At the GGA-PBEsol level, (P, N) co-doped anatase TiO2 (1 P_Ti + 1 N_O in 16 f.u.) (most stable configuration found, fully relaxed cell, P1 symmetry) (remark: not checked against measurements) shows a softest optical mode frequency at Γ (48 atoms per cell, LO-TO splitting not included) of 61 cm-1 and a frequency of the highest zone-center optical mode (48 atoms per cell, no LO/TO splitting) of 1022 cm-1.

According to GGA-PBEsol, Ruddlesden-Popper Sr5Ti4O13 with 1 Sr replaced by Ba per 2 formula units (P1 space group, no applied stress) (remark: not checked against measurements) has a softest optical mode frequency at Γ (44 atoms per cell, LO-TO splitting not included) of 36 cm-1 and a frequency of the highest zone-center optical mode (44 atoms per cell, no LO/TO splitting) of 814 cm-1.

At the GGA-PBEsol level, perovskite (SrTiO3)_8 containing 2 Sr-site Na and 2 Ti-site Ta (one SQS supercell relaxed to zero stress, Cm symmetry) (remark: not checked against measurements) shows a softest optical mode frequency at Γ (40 atoms per cell, LO-TO splitting not included) of 36 cm-1 and a frequency of the highest zone-center optical mode (40 atoms per cell, no LO/TO splitting) of 887 cm-1.

At the GGA-PBEsol level, anatase TiO2 co-doped with 1 Y and 1 V on Ti sites per 16 formula units (most stable configuration found, fully relaxed cell, P1 symmetry) (remark: not checked against measurements) shows a softest optical mode frequency at Γ (48 atoms per cell, LO-TO splitting not included) of 61 cm-1 and a frequency of the highest zone-center optical mode (48 atoms per cell, no LO/TO splitting) of 959 cm-1.

According to GGA-PBEsol, anatase TiO2 with 1 Bi for Ti and 1 Ta for Ti in 16 formula units (lowest arrangement found, stress-free, space group P1) (remark: not checked against measurements) has a softest optical mode frequency at Γ (48 atoms per cell, LO-TO splitting not included) of 52 cm-1 and a frequency of the highest zone-center optical mode (48 atoms per cell, no LO/TO splitting) of 893 cm-1.

According to GGA-PBEsol, anatase TiO2 with 1 Sc for Ti and 1 Cl for O in 16 formula units (lowest arrangement found, stress-free, space group Pm) (remark: not checked against measurements) has a softest optical mode frequency at Γ (48 atoms per cell, LO-TO splitting not included) of 59 cm-1 and a frequency of the highest zone-center optical mode (48 atoms per cell, no LO/TO splitting) of 867 cm-1.

At the GGA-PBEsol level, the 8-formula-unit perovskite SrZrO3 cell containing 2 Bi in place of Sr and 1 vacant Sr site (Pm-symmetry configuration, lowest in energy of those found, stress σ = 0) (remark: not checked against measurements) shows a softest optical mode frequency at Γ (39 atoms per cell, LO-TO splitting not included) of 51 cm-1 and a frequency of the highest zone-center optical mode (39 atoms per cell, no LO/TO splitting) of 787 cm-1.

According to GGA-PBEsol, RP-phase Ba5Sn4O13 (I4/mmm symmetry, under stress-free conditions) (remark: not checked against measurements; its symmetry isn't settled) has a softest optical mode frequency at Γ (44 atoms per cell, LO-TO splitting not included) of 21 cm-1 and a frequency of the highest zone-center optical mode (44 atoms per cell, no LO/TO splitting) of 734 cm-1.